Simulation summary

PET-OMAD-S (machine-learned potential) gives BaAl2ZrO6 (space group P4/mmm) an average volume per atom of 10.4 A^3/atom.